{"compound": "trigonal Ca2SF2 (10-11) surface", "space_group": "#164", "system": "d_slab = 9.0 Å", "method": "DFT (PBEsol)", "surface energy [J/m²]": 1.2}
{"compound": "orthorhombic CuSiO3", "space_group": "#51", "system": "Te_Cu center, 1 out of 8", "method": "r²SCAN+rVV10", "remark": "not the ground state", "net spin moment of the cell [μB]": 5, "largest spin moment on one atom [μB]": 0.612}
{"compound": "orthorhombic Cu5AgZnO8", "space_group": "#71", "method": "r2SCAN meta-GGA", "remark": "doubtful: the cell and its end members may not have kept one structure", "energy of mixing from Cu6ZnO8 and Ag6ZnO8 in the Fm-3m structure [meV/atom]": 2.476}
{"compound": "tetragonal WVO4", "space_group": "#113", "method": "DFT (PBEsol)", "energy of formation [eV per atom]": -2.3}
{"compound": "monoclinic Mg2HgSe3 (010) surface", "space_group": "#9", "system": "d_slab = 12.7 Å", "method": "MVS", "electron affinity [eV]": 3.8}
{"compound": "orthorhombic La2STe2 (100) surface", "space_group": "#36", "system": "d_slab = 9.0 Å", "method": "HSE06 hybrid DFT", "calculated band gap [eV]": 1.8}
{"compound": "tetragonal Zr2Si", "space_group": "#140", "system": "Ru_Si center, 1 out of 8", "method": "r2SCAN meta-GGA", "substitution energy [eV]": 1.9}
{"compound": "monoclinic In3BAs2Sb2 (010) surface", "space_group": "#8", "system": "d_slab = 4.2 Å", "method": "DFT (PBEsol)", "electron affinity [eV]": 3.9}